* Mg2GaSbN4 in Pc: r2SCAN, harmonic softest optical mode frequency at the Γ point (r2SCAN, negative for an unstable mode) 129 cm⁻¹, largest vibrational wavenumber at the Brillouin-zone centre (r2SCAN, LO shift omitted) 726 cm⁻¹, minimum r2SCAN phonon frequency at cell-doubling zone-boundary points (negative if imaginary) 95 cm⁻¹, largest imaginary phonon frequency (r2SCAN, given as negative, 0 if none) 0 cm⁻¹, maximum phonon wavenumber at the r2SCAN level 764 cm⁻¹, r²SCAN mean phonon frequency 410 cm⁻¹
* Sr4Ti3O10 in I4/mmm: r2SCAN, harmonic softest optical mode frequency at the Γ point (r2SCAN, negative for an unstable mode) 52 cm⁻¹, largest vibrational wavenumber at the Brillouin-zone centre (r2SCAN, LO shift omitted) 737 cm⁻¹, minimum r2SCAN phonon frequency at cell-doubling zone-boundary points (negative if imaginary) 12 cm⁻¹, largest imaginary phonon frequency (r2SCAN, given as negative, 0 if none) 0 cm⁻¹, maximum phonon wavenumber at the r2SCAN level 831 cm⁻¹, r²SCAN mean phonon frequency 310 cm⁻¹